DFT results

| compound | space group | method | result |
|---|---|---|---|
| Zr₄YLa₃O₁₄ | R3̄m | r²SCAN | formation energy -3.79 eV atom⁻¹ |
| Pt₃PdTi₂ | Cmmm | r²SCAN | Ti-projected spin moment magnitude from a calculation with spin-orbit coupling 0.50 μB; total spin magnetic moment with spin-orbit coupling 1.25 μB per formula unit |